Crystal  Space group  Functional  Rigidity modulus [GPa]  Modulus of elasticity in tension [GPa]
α-HgS  -  r²SCAN+rVV10  15  37
CdZn2Sn3N6  Pna21  r²SCAN+rVV10  62  163
CsC8  P6/mmm  r²SCAN+rVV10  69  171
Y2Ir  Pnnm  r²SCAN  24  64
MnN  P4/mmm  r²SCAN  79  197
Cs2BaSiO4  P2_1/c  r²SCAN  11  30
Nb2Re  I4/mmm  r²SCAN  111  289
ZnAl2SnP4  I-4  r²SCAN+rVV10  47  120
AgMg2AlTe4  I-42m  r²SCAN+rVV10  14  39
Sr2MgCdAs2Se  P6_3mc  r²SCAN  33  81
Pb7Hf3O20  P2/c  r²SCAN  58  154
CsMn3WSi8O24  P2  r²SCAN  28  70
MgBeF4  I4_1/a  r²SCAN  42  110
Sr8ScV3O16  P-1  r²SCAN+U  77  194
Ca8Au3Si12  Amm2  r²SCAN  48  117
BaZr2CAs2  P4/mmm  r²SCAN  48  117